Computed values

According to r2SCAN meta-GGA, an O atom (bonded to 1 In, 1 Ga and 1 Zn; 3.76 Å from the defect) at interstitial H (charge +1; as a hydroxyl; nearest metals Ga at 2.4 Å, In at 2.7 Å, Ga at 2.8 Å, Zn at 2.9 Å and Ga at 2.9 Å) in amorphous InGaZnO4 of low density (5.53 g/cm³) (remark: such values missed their lab check; a learned potential made the glass) has a ¹⁷O quadrupole coupling C_Q (eQV_zz/h) of 4.50 MHz and an EFG tensor asymmetry of 0.08.